Calculations on ScInAl2N4 in P3m1 (-2.25% biaxial strain in the (11-20) plane, other dimensions held) with DFT-PBE (remark: without LO-TO splitting) yield a top zone-centre optical mode of 809 cm-1.
With PW91, we obtain for In4SbAlN6 in P3m1 an average DOS within approximately ±0.4 eV of the Fermi level of 0.149 states/eV per atom.
Calculations on NaBiF2Cl2 in P4mm with DFT-PBE yield a unit-cell parameter a of 4.031 angstrom, a c of 6.791 angstrom, a density ρ of 5.130 g/cm^3 and an avg. NN distance rNN of 2.578 angstrom.
With WC, we obtain for Sn in P63/mmc (remark: doubtful) an average DOS within approximately ±0.2 eV of the Fermi level of 0.064 states/eV per atom.
With DFT-PBE, we obtain for PbSnS2 in Cm (-4.5% biaxial strain in the (010) plane, other dimensions held) a calculated band gap Eg of 0.0 eV. Measurements on unstrained PbSnS2 (Pnma) find an optical gap of 1.05 eV.
Calculations on PbSrTi2O6 in P-6m2 with SevenNet-l3i5 (machine-learned potential) yield a ΔHf of -2.5 eV/atom.
Calculations on Y3In2Al3N8 in Cm with DFT-PBEsol yield a calculated band gap Eg of 1.2 eV.
Calculations on Ca2TiSnO6 in P4/mmm with RPBE (remark: doubtful) yield a CBM effective mass of 1.92 m₀.
Calculations on Sn2Ge3Si3 in Cm (+1.6% uniaxial strain along [001]) with DFT-r2SCAN yield a unit-cell parameter a of 13.63 angstrom, a b lattice parameter of 4.060 angstrom, a c of 7.250 angstrom, a density ρ of 4.533 g/cm^3, an avg. NN distance rNN of 2.479 angstrom and a minimum distance from Sn to its nearest neighbors of 2.572 angstrom.
Calculations on MoSTe in R3m (under uniaxial strain of -1% in the [1-100] direction) with rVV10 (remark: without LO-TO splitting) yield a top zone-centre optical mode of 392 cm-1.
With DFT-PBEsol, we obtain for BaCuSnO4 in I4mm (under an applied pressure of 5 GPa) a V/N of 13 A^3/atom.
Calculations on LuNiCd3 in Pm-3m with DFT-PBE yield a magnetic moment of 0.0 μ_B/atom.
Calculations on BaSrHfSnO6 in P42/mmc with MACE-MPA-0 (machine-learned potential) yield an elastic stiffness coefficient c44 of 83.13 GPa.
With AM05, we obtain for collapsed tetragonal CaFe2As2 a calculated band gap Eg of 0.0 eV.
Calculations on SiGeO4 in Cmmm (under uniaxial strain of -1.5% in the [001] direction) with DFT-PBE yield an energy relative to the unstrained structure of 3.112 meV atom⁻¹ and a uniaxial stress (tension positive) of -7.415 GPa.
Calculations on SnGe4SeTe4 in Cm (+2% (010) biaxial strain, out-of-plane dimension fixed) with DFT-r2SCAN yield a harmonic mean of the directional hole effective masses of 0.234 m₀, an energy relative to the unstrained structure of 4.697 meV atom⁻¹ and an avg. in-plane stress (+ = tension) of 1.374 GPa.
With CHGNet 0.3.0 (machine-learned potential), we obtain for ferroelectric orthorhombic HfO2 (biaxial ε∥ = +1.5%, (001) plane) an energy relative to the unstrained structure of 4.588 meV atom⁻¹ and an avg. in-plane stress (+ = tension) of 4.146 GPa.
Calculations on Pt2GaBi in Pmmn (-1% biaxial strain in the (001) plane) with DFT-PBEsol yield an average DOS within approximately ±0.2 eV of the Fermi level of 0.389 states/eV per atom, an energy relative to the unstrained structure of 2.002 meV atom⁻¹ and an avg. in-plane stress (+ = tension) of -1.560 GPa.
Calculations on a 2D slab of Mo3SnTe8 (in-plane εxx = εyy = +2.4%) with r2SCAN+rVV10 (remark: doubtful) yield a work function Φ of 4.8 eV.
With DFT (LDA), we obtain for WMo in Cmmm (biaxial ε∥ = -1%, (001) plane) (remark: doubtful: the k-mesh, or the interpolation on it, may be too coarse) an average DOS within approximately ±0.2 eV of the Fermi level of 0.570 states/eV per atom.
Calculations on Sn5Ge4Si in R3m with GFN1-xTB (tight binding) yield a Voigt–Reuss–Hill shear modulus of 18.58 GPa, a polycrystalline Young's modulus (Hill) of 50.60 GPa, an elastic stiffness coefficient c11 of 85.80 GPa, an elastic stiffness coefficient c12 of 48.12 GPa, an elastic stiffness coefficient c13 of 46.41 GPa and an elastic stiffness coefficient c33 of 96.43 GPa.
With DFT (LDA), we obtain for In4Te2SeS in P3m1 a ΔHf of -0.4 eV/atom.
Calculations on La3FeAl2O9 in P4/mmm with DFT-r2SCAN yield a magnetic moment of 0.2 μ_B/atom.
Calculations on Pb3SnO in Pm-3m with DFT-PBEsol yield a V/N of 25 A^3/atom.